{"formula": "Mo", "sg": "Im-3m", "case": "ordered alloy with Ni substituting for 1 of 16 Mo atoms, neutral Mo15Ni supercell, space group Pm-3m, uniaxial tension along [100], transverse stresses relaxed", "xc": "r²SCAN", "d(Mo–Mo) (most elongated Mo–Mo bond, tensile strain ε = 11.2%) [Å]": 3.518, "d(Mo–Mo) (most elongated Mo–Mo bond, tensile strain ε = 12.5%) [Å]": 3.561, "d(Mo–Mo) (most elongated Mo–Mo bond, tensile strain ε = 13.8%) [Å]": 3.599, "d(Mo–Mo) (most elongated Mo–Mo bond, tensile strain ε = 15%) [Å]": 3.620}